| Compound | Symmetry | Case | Method | Remark | Seebeck coefficient at 300 K and a carrier concentration of 1e+18 cm⁻³ [uV/K] | Seebeck coefficient at 300 K and a carrier concentration of 1e+19 cm⁻³ [uV/K] | Seebeck coefficient at 300 K and a carrier concentration of 1e+20 cm⁻³ [uV/K] | Seebeck coefficient at 300 K and a carrier concentration of 1e+21 cm⁻³ [uV/K] |
|---|---|---|---|---|---|---|---|---|
| LaRh3Si2 | P6/mmm | electrons in the conduction band | r2SCAN + SOC | The undoped crystal's own electrons and holes change the coefficient by 10 μV/K or more up to 10²¹ per cm³ at 300 K, up to 10²¹ at 600 K and up to 10²¹ at 900 K, and the second set's often at heavier doping and lower temperature too. Those values, of which some even have their sign reversed, hang on the overlap, and on giving electrons and holes the same relaxation time | 1 | 1 | 1 | -2 |
| β-BaZn2As2 | - | valence-band holes | HSE06 + SOC | - | 350 | 171 | 58 | 39 |
| NaCl-type yttrium monoantimonide | - | valence-band holes | HSE06 + SOC | - | -9 | -8 | -8 | 6 |
| CuC2N3 (copper(I) dicyanamide) | Cmcm | valence-band holes | r2SCAN + SOC | - | 728 | 530 | 335 | 166 |